Computed values

compound  system  method  remark  initial-state oxygen 1s core-electron binding energy minus its mean value in the film without defects [eV]  O 1s binding energy shift without final-state effects, relative to the same atom in the absence of the defect [eV]
amorphous InGaZnO4  O atom (bonded to 3 In and 1 Ga; 3.18 Å from the defect) at interstitial H (charge -1; as a hydroxyl; nearest metals Zn at 2.5 Å, Zn at 2.6 Å, In at 2.6 Å, In at 2.8 Å and Ga at 2.9 Å)  DFT (r2SCAN)  not checked against measurements; a learned potential made the glass; metals trap two of the electrons, and in HSE06 such forms are almost never as stable as charge +1; includes a lasting rearrangement of the glass; without the cell's charged background, about 0.2 eV higher per unit of positive charge; with the core hole its sign may differ  0.26  -0.11
amorphous oxide with a metal composition of In:Ga:Zn = 2:1:1  O atom (bonded to 2 In, 1 Ga and 1 Zn; 2.50 Å from the defect) at interstitial H (charge -1; as H on metal; nearest metals Ga at 1.9 Å, In at 2.0 Å, Zn at 2.5 Å, In at 3.0 Å and In at 3.1 Å)  DFT (r2SCAN)  not checked against measurements; a learned potential made the glass; usually not the lowest form at this charge; without the cell's charged background, about 0.2 eV higher per unit of positive charge; with the core hole its sign may differ  0.57  -0.16
amorphous In-Ga-Zn oxide (In:Ga:Zn = 1:1:2)  O atom (bonded to 3 In and 1 Zn; 2.87 Å from the defect) at an O vacancy holding one H (charge -1; as H on metal; the missing O was bonded to 3 In and 1 Zn; nearest metals Zn at 1.9 Å, In at 2.2 Å, In at 2.6 Å, In at 3.1 Å and Zn at 3.7 Å)  DFT (r2SCAN)  not checked against measurements; a learned potential made the glass; metals trap two of the electrons, and in HSE06 such forms are almost never as stable as charge +1; includes a lasting rearrangement of the glass; without the cell's charged background, about 0.2 eV higher per unit of positive charge; with the core hole its sign may differ  0.56  0.23
amorphous In-Ga-Zn oxide (In:Ga:Zn = 4:2:3)  O atom (bonded to 2 In and 2 Ga; 2.98 Å from the defect) at an O vacancy (charge 0; the missing O was bonded to 1 In, 1 Ga and 1 Zn; nearest metals Ga at 1.5 Å, Zn at 1.6 Å, In at 2.1 Å, In at 3.2 Å and In at 3.4 Å)  DFT (r2SCAN)  not checked against measurements; a learned potential made the glass; with the core hole its sign may differ  0.43  -0.13
amorphous In$_{2}$O$_{3}$  O atom (bonded to 4 In; 3.68 Å from the defect) at an O vacancy (charge 0; the missing O was bonded to 3 In; nearest metals In at 1.7 Å, In at 2.1 Å, In at 2.3 Å, In at 3.3 Å and In at 4.0 Å)  DFT (r2SCAN)  not checked against measurements; a learned potential made the glass; the structure isn't a minimum in HSE06; it may ionize in a larger cell; with the core hole its sign may differ  -0.16  -0.20
non-crystalline Ga-Zn oxide of metal composition Ga:Zn = 1:2  O atom (bonded to 1 Ga and 3 Zn; to 1 Ga and 2 Zn without the defect; 3.21 Å from the defect) at interstitial H (charge -1; as a hydroxyl; nearest metals Ga at 2.3 Å, Zn at 2.3 Å, Zn at 2.4 Å, Zn at 2.6 Å and Zn at 2.7 Å)  DFT (r2SCAN)  not checked against measurements; a learned potential made the glass; metals trap two of the electrons, and in HSE06 such forms are almost never as stable as charge +1; includes a lasting rearrangement of the glass; without the cell's charged background, about 0.2 eV higher per unit of positive charge; with the core hole its sign may differ  -0.26  0.43
amorphous oxide with a metal composition of In:Ga:Zn = 4:1:1  O atom (bonded to 2 In and 1 Ga; 3.58 Å from the defect) at an O vacancy (charge +2; the missing O was bonded to 3 In and 1 Ga; nearest metals In at 2.2 Å, In at 2.4 Å, Ga at 2.6 Å, In at 2.8 Å and In at 3.8 Å)  DFT (r2SCAN)  not checked against measurements; a learned potential made the glass; without the cell's charged background, about 0.2 eV higher per unit of positive charge; with the core hole its sign may differ  -0.18  -0.03
non-crystalline Ga-Zn oxide of metal composition Ga:Zn = 1:5  O atom (bonded to 1 Ga and 2 Zn; 2.90 Å from the defect) at an O vacancy (charge +2; the missing O was bonded to 4 Zn; nearest metals Zn at 1.9 Å, Zn at 2.4 Å, Zn at 2.7 Å, Zn at 2.8 Å and Ga at 3.1 Å)  DFT (r2SCAN)  not checked against measurements; a learned potential made the glass; includes a lasting rearrangement of the glass; without the cell's charged background, about 0.2 eV higher per unit of positive charge; with the core hole its sign may differ  -0.60  -0.47
amorphous oxide with a metal composition of In:Ga:Zn = 1:3:2  O atom (bonded to 2 Ga and 1 Zn; 2.93 Å from the defect) at interstitial H (charge -1; as H on metal; nearest metals Ga at 1.5 Å, Zn at 2.6 Å, Ga at 3.0 Å, Ga at 3.0 Å and Ga at 3.1 Å)  DFT (r2SCAN)  not checked against measurements; a learned potential made the glass; usually not the lowest form at this charge; without the cell's charged background, about 0.2 eV higher per unit of positive charge; with the core hole its sign may differ  0.07  -0.01
amorphous oxide with a metal composition of In:Ga:Zn = 10:1:1  O atom (bonded to 3 In; 3.37 Å from the defect) at an O vacancy (charge 0; the missing O was bonded to 4 In; nearest metals In at 1.7 Å, In at 2.3 Å, In at 2.6 Å, In at 2.7 Å and Ga at 3.4 Å)  DFT (r2SCAN)  not checked against measurements; a learned potential made the glass; it may ionize in a larger cell; with the core hole its sign may differ  0.20  0.07
amorphous oxide with a metal composition of In:Ga:Zn = 2:2:1  O atom (of a hydroxyl; neighbours Ga at 1.90 Å (which has 4 O), In at 2.26 Å (5 O); H at 0.975 Å; 0.97 Å from the defect) at interstitial H (charge -1; as a hydroxyl; nearest metals Ga at 2.3 Å, Ga at 2.8 Å, In at 2.9 Å, Zn at 2.9 Å and In at 3.3 Å)  DFT (r2SCAN)  not checked against measurements; a learned potential made the glass; metals trap two of the electrons, and in HSE06 such forms are almost never as stable as charge +1; includes a lasting rearrangement of the glass; without the cell's charged background, about 0.2 eV higher per unit of positive charge; with the core hole its sign may differ  0.31  1.10
non-crystalline In-Ga oxide of metal composition In:Ga = 3:1  O atom (neighbours In at 2.10 Å (which has 6 O), In at 2.13 Å (5 O), In at 2.20 Å (6 O), In at 2.48 Å (6 O); 2.49 Å from the defect) at interstitial H (charge -1; as H on metal; nearest metals In at 1.8 Å, In at 2.0 Å, Ga at 2.8 Å, In at 3.0 Å and Ga at 3.7 Å)  DFT (r2SCAN)  not checked against measurements; a learned potential made the glass; usually not the lowest form at this charge; without the cell's charged background, about 0.2 eV higher per unit of positive charge; with the core hole its sign may differ  -0.56  -0.75
non-crystalline Ga-Zn oxide of metal composition Ga:Zn = 1:1  O atom (bonded to 2 Ga and 2 Zn; 3.05 Å from the defect) at interstitial H (charge -1; as a hydroxyl; nearest metals Ga at 2.2 Å, Ga at 2.4 Å, Zn at 2.4 Å, Zn at 2.6 Å and Zn at 2.7 Å)  DFT (r2SCAN)  not checked against measurements; a learned potential made the glass; metals trap two of the electrons, and in HSE06 such forms are almost never as stable as charge +1; includes a lasting rearrangement of the glass; without the cell's charged background, about 0.2 eV higher per unit of positive charge; with the core hole its sign may differ  0.12  0.02
amorphous Ga-Zn oxide (Ga:Zn = 2:1)  O atom (bonded to 2 Ga and 1 Zn; 3.31 Å from the defect) at an O vacancy holding one H (charge -1; as H on metal; the missing O was bonded to 2 Ga and 1 Zn; nearest metals Ga at 1.4 Å, Zn at 1.5 Å, Ga at 2.1 Å, Zn at 3.1 Å and Ga at 3.3 Å)  DFT (r2SCAN)  not checked against measurements; a learned potential made the glass; metals trap two of the electrons, and in HSE06 such forms are almost never as stable as charge +1; without the cell's charged background, about 0.2 eV higher per unit of positive charge; with the core hole its sign may differ  -0.29  -0.24
non-crystalline Ga-Zn oxide of metal composition Ga:Zn = 5:1  O atom (neighbours Ga at 1.83 Å (which has 4 O), Ga at 1.90 Å (3 O), Zn at 1.99 Å (4 O); 3.01 Å from the defect) at an O vacancy (charge 0; the missing O was bonded to 2 Ga and 1 Zn; nearest metals Ga at 1.6 Å, Ga at 1.8 Å, Zn at 2.5 Å, Ga at 3.0 Å and Ga at 3.3 Å)  DFT (r2SCAN)  not checked against measurements; a learned potential made the glass; with the core hole its sign may differ  -0.38  -0.51
amorphous In-Ga-Zn oxide (In:Ga:Zn = 1:1:4)  O atom (of a hydroxyl; neighbours Zn at 2.20 Å (which has 6 O), In at 2.22 Å (5 O), Zn at 2.30 Å (4 O), In at 2.53 Å (5 O); H at 0.984 Å; 0.98 Å from the defect) at interstitial H (charge -1; as a hydroxyl; nearest metals Zn at 2.2 Å, Zn at 2.7 Å, In at 2.7 Å, Zn at 2.7 Å and Zn at 2.8 Å)  DFT (r2SCAN)  not checked against measurements; a learned potential made the glass; it may ionize in a larger cell; metals trap two of the electrons, and in HSE06 such forms are almost never as stable as charge +1; without the cell's charged background, about 0.2 eV higher per unit of positive charge; with the core hole its sign may differ  0.37  0.31